Computed values

According to HSE, Sn3ZrSe8 [P-1, #2] has a computed width of the largest electronic gap close to E_F of 0.344 eV and a computed energy of the lowest unoccupied state relative to the highest occupied state of 0.344 eV.

At the EV93 level, the neutral As_Al defect (site 2 of 2) in Al3Ga2As5 [C2, #5] (40-atom supercell) (remark: doubtful) shows a computed width of the largest electronic gap close to E_F of 0.828 eV.